formula; space group; system; functional; remark; result
ordered CaSe0.8Te0.2; I4/m; -; WC; -; "elastic constant C13 17.20 GPa; elastic constant C33 113.7 GPa; elastic constant C44 24.14 GPa; Poisson's ratio νH in the Hill approximation 0.234; aggregate compressional wave velocity VP 4.814 km s⁻¹; polycrystalline transverse sound velocity 2.839 km s⁻¹"
TiNb2RuN2; Imm2; using the TiMo2RuN2 cell parameters; PBEsol; -; "electron-phonon mass enhancement parameter λ 0.352; mean free path le of conduction electrons at 300 K 4.167 nm"
SrLaAuS3; Cmcm; -; HSE06; -; calculated lowest direct bandgap 2.529 eV
Ba2SrLa4O9; R3; -; r2SCAN; -; cell volume per atom 19 Å3/atom
zinc-blende GaN; F-43m; +2.25% uniaxial strain along [111]; r2SCAN; -; "E_strain 6.597 meV/atom; uniaxial normal stress (compression negative) 8.292 GPa"
Ga4PAs2Sb; R3m; -; LDA; -; ΔEf -0.2 eV per atom
CaTaO3; R3c; -; PBEsol; -; ΔEf -2.9 eV per atom
Sr2Pd2SbAs; C2/m; -; HSE06; doubtful; density of states within about 0.4 eV of the Fermi energy 0.413 states/eV per atom